Compound & Case & Functional & Remark & Barrier height from the adsorbed reactant to the transition state [eV] & Apparent activation energy relative to the gas-phase reactant [eV] \\
\hline
transfer of one chlorine atom from adsorbed Al(acac)Cl2 to the Al/Co-terminated CoAl(110) surface to form adsorbed Al(acac)Cl & acac: acetylacetonate & r2SCAN+rVV10//rev-vdW-DF2 & the same calculation in rev-vdW-DF2 missed its lab check; the saddle has no imaginary mode on a rigid slab; the slab's lower magnetic state isn't used & 0.44 & -2.06 \\